| crystal | space group | case | theory | remark | result |
|---|---|---|---|---|---|
| CH₃CH(CH₃)NC(CH₃)N* → CH₃CH(CH₃)NCCH₃* + N* step on a θ-CuAl₂(101) slab with mixed Al/Cu termination | - | - | optB88-vdW//rev-vdW-DF2 | not checked against measurements; the surface itself rearranges | ΔE of reaction with adsorbates at infinite separation -0.19 eV |
| TiSi | Pnma | S migration by the interstitial mechanism | RPBE on rescaled r²SCAN geometries | not checked against measurements | 3D migration energy barrier E_m without zero-point correction 2.11 eV; migration energy E_m for three-dimensional diffusion including r2SCAN ZPE 2.10 eV |